{"formula": "AgAuTe", "sg": "C2/m", "xc": "r²SCAN+rVV10", "magnetization M [μB/atom]": 0.00}
{"formula": "Hf5IrAl2", "sg": "I4/mcm", "xc": "DFT (r2SCAN)", "remark": "the magnetic order is undecided", "magnetization M [μB/atom]": 0.13}
{"formula": "Ag16Zn8ZrSi7Se32", "sg": "I-4", "xc": "r²SCANh", "magnetization M [μB/atom]": 0.00}
{"formula": "LaGaSe2", "sg": "R-3m", "xc": "r²SCAN+rVV10", "magnetization M [μB/atom]": 0.00}